- H2N–Si(NH)–Si–H dimers at +1.5% strain: VASP (PBE, initial state) N 1s CLS 0.18 eV, 2p core-level shift (CLS) of the left silicon atom 0.39 eV
- CuGaSe₂:Be (N_Be = 10^16 cm⁻³, T_growth = 950 °C, anion share = 1, Cu share = 1): VASP (PBEsol with hybrid band edges) log10 hole carrier concentration (cm-3) 18.58, log10 of the compensating charge density in e/cm³ 20.54, supersaturation Δμ -1.23 eV